- bare wurtzite ZnO(10-10), ordered monolayer of the amine C6H7N (R-NH2 → RNH2*, R = phenyl), 3.98 molecules per nm², 2 per cell: BEEF-vdW on rev-vdW-DF2 geometries (remark: not checked against measurements) energy of reaction per attached molecule starting from the unfunctionalised substrate and the gas (negative if downhill) -1.25 eV
- Al(111) (clean surface), ordered monolayer of the thiol C11H24S (R-SH → RS* + ½ H2, R = undecyl), 3.63 × 10¹⁴ molecules/cm², 1 per cell: optB88-vdW on rev-vdW-DF2 geometries (remark: not checked against measurements; a thicker slab binds a little more weakly) energy of reaction per attached molecule starting from the unfunctionalised substrate and the gas (negative if downhill) -2.49 eV